Calculated properties

[DFT-r2SCAN] B2PSb (R3m), (11-20) surface, 3.5 Å film: specific surface energy = 0.84 J/m2